Computed values

When the reaction Ru(PhEt)(Et-chd) → Ru(PhEt)* + Et-chd (Ru(PhEt)(Et-chd) = (1-ethyl-1,4-cyclohexadiene)(ethylbenzene)ruthenium) on amorphous WO₃, OH coverage 4.1 nm⁻² (native WOx model) (1.46 nm² cell, gas at 10 Pa) is calculated with transition-state theory on optB88-vdW//r²SCAN+rVV10 (remark: r2SCAN+rVV10 missed its lab check on sticking probabilities; a lower path may exist; an upper limit; from a constrained structure, not a true saddle; one patch of a glass that a learned potential made; with estimated vibrations), the log10 of the reaction probability per collision (250 °C) is -2.0.
When dicarbonyl(cyclopentadienyl)(ethyl)ruthenium adsorbed on wurtzite CoO(0001) with 5.7 bridging OH per nm² (a model of cobalt's native oxide) (1.40 nm² cell) is calculated with transition-state theory on r²SCAN+rVV10 (remark: not checked against measurements), the Arrhenius activation energy of molecular desorption (250 °C) is 0.77 eV, the log10 of the prefactor of molecular desorption in s⁻¹ (250 °C) is 17.8, the log10 of the rate constant of molecular desorption in s⁻¹ (150 °C) is 8.5, the log10 of the rate constant of molecular desorption in s⁻¹ (250 °C) is 10.3, the log10 of the rate constant of molecular desorption in s⁻¹ (350 °C) is 11.5 and the log10 of the rate constant of molecular desorption in s⁻¹ (450 °C) is 12.3.
We ran optB88-vdW//r²SCAN+rVV10 on the reaction O-H* + Hf(MeCp)2Me(OMe) → O-Hf(MeCp)2(OMe)* + CH4 (Hf(MeCp)2Me(OMe) = methoxo(methyl)bis(methylcyclopentadienyl)hafnium) on O-terminated TiN(111) with 1 ML O on the sites of the next N layer and H on 1/3 of the O atoms (1.62 nm² cell) (remark: r2SCAN+rVV10 missed its lab check on barriers; a lower path may exist) and found that its activation barrier (from the adsorbed state) is 0.99 eV and its transition-state energy (relative to the separated reactants) is -0.41 eV.
When the reaction Ru(cymene)(chd·H)* + H2 → Ru(chd·H)(H2)* + cymene (with further changes of bonds) on Si(100)-(2×1), with one H on each dimer atom, carrying the product of Si-H* + Ru(cymene)(chd) → Si-Ru(cymene)(chd·H)* (1.18 nm² cell) is calculated with ωB97M-V//r²SCAN+rVV10 (remark: not checked against measurements; other bonds change too; the precursor's own reaction is doubtful), the reaction energy (from the separated reactants to the separated products) is 0.47 eV.
We ran transition-state theory on rev-vdW-DF2//r²SCAN+rVV10 on the reaction LaCp3 → C15H14La* + H* (by C-H scission; LaCp3 = tris(cyclopentadienyl)lanthanum) at a full inhibitor layer of aniline (bound by aniline → C6H6N* + ½ H2; 2.7 per nm²) on clean W(110) (1.48 nm² cell, gas at 10 Pa) (remark: not checked against measurements; an unconfirmed saddle; assumes that the H is carried off; the inhibitors move aside, over an unknown barrier; with estimated vibrations) and found that its log10 of the net rate per site in s⁻¹, ignoring competing reactions (150 °C) is -4.2, its log10 of the net rate per site in s⁻¹, ignoring competing reactions (250 °C) is -3.9 and its log10 of the net rate per site in s⁻¹, ignoring competing reactions (350 °C) is -3.7.
When the reaction Mo(CO)6 → Mo(CO)5* + CO at a full inhibitor layer of (dimethylamino)dimethyl(octyl)silane (bound by SiMe2(nOct)(NMe2) + H* → SiC10H23* + C2H7N; 2.8 per nm²) on amorphous SiO2 with 4.1 OH per nm² (1.45 nm² cell) is calculated with r²SCAN+rVV10 (remark: not checked against measurements; one patch of a glass that a learned potential made; the slab has a lower form), the reaction energy (from the separated reactants to the adsorbed products) is 2.03 eV.
We ran rev-vdW-DF2//r²SCAN+rVV10 on the reaction Ru(EtCp)2 → C14H17Ru* + H* (by C-H scission; Ru(EtCp)2 = bis(ethylcyclopentadienyl)ruthenium) at a full inhibitor layer of aniline (bound by aniline → C6H6N* + H*; 2.7 per nm²), less one molecule per cell, on pristine NiSi(010) in the Pnma setting, where b is the smallest lattice parameter (1.13 nm² cell) (remark: not checked against measurements; crowded by its periodic images; the slab has a lower form) and found that its activation barrier (from the adsorbed state) is 1.30 eV.
We ran rev-vdW-DF2//r²SCAN+rVV10 on trimethylindium adsorbed on a full inhibitor layer of (dimethylamino)trimethylsilane (bound by SiMe3(NMe2) + H* → SiC3H9* + C2H7N; 2.5 per nm²), less one molecule per cell, on amorphous HfO₂ with 6.7 OH per 100 Å² of surface (1.19 nm² cell) (remark: not checked against measurements; one patch of a glass that a learned potential made) and found that its molecular adsorption energy (negative if bound) is -0.92 eV.
We ran RPBE//r²SCAN+rVV10 on the reaction Cu(dmap)2 → C10H23CuN2O2* + H* (by C-H scission; Cu(dmap)2 = bis(1-dimethylamino-2-propoxo)copper) on clean Cu(111) (1.48 nm² cell) (remark: not checked against measurements) and found that its reaction energy (from the separated reactants to the adsorbed products, with the surface annealed) is 0.32 eV.
We ran transition-state theory on rev-vdW-DF2//r²SCAN+rVV10 on the reaction MoCl5 → MoCl5* (between the inhibitors) at a full inhibitor layer of hexanethiol (bound by HexSH → C6H13S* + ½ H2; 5.9 per nm²), less one molecule per cell, on clean Mo(110) (1.54 nm² cell, gas at 10 Pa) (remark: not checked against measurements; from a constrained structure, not a true saddle; its electronic state is in doubt; the inhibitors move aside, over an unknown barrier; the reference layer relaxed to a lower form; the top may be a constrained point on the way into the layer; with estimated vibrations) and found that its log10 of the reverse rate constant in s⁻¹ (400 °C) is -10.4.
We ran optB88-vdW//r²SCAN+rVV10 on the reaction [C3H3N2]* + Ru(tmm)(CO)3 → [C3H3N2]Ru(tmm)(CO)2* + CO (Ru(tmm)(CO)3 = tricarbonyl(trimethylenemethane)ruthenium) at a full inhibitor layer of imidazole (bound by imidazole → C3H3N2* + ½ H2; 4.4 per nm²) on clean Ru(0001) (1.57 nm² cell) (remark: not checked against measurements) and found that its reaction energy (from the separated reactants to the adsorbed products) is -0.15 eV.
When the reaction Hf(NMe2)4 → C8H23HfN4* + H* (by C-H scission, on the surface's metal atoms; Hf(NMe2)4 = tetrakis(dimethylamido)hafnium) at a full inhibitor layer of ethanol (bound by EtOH → C2H5O* + ½ H2; 7.8 per nm²), less one molecule per cell, on bare cubic TaN(100), distorted (1.54 nm² cell, gas at 10 Pa) is calculated with transition-state theory on optB88-vdW//r²SCAN+rVV10 (remark: not checked against measurements; a product has no bond to the surface, and might desorb; its electronic state is in doubt; the ideal slab's distortion is peculiar to this cell; with estimated vibrations), the log10 of the reverse rate constant in s⁻¹ (250 °C) is 2.3.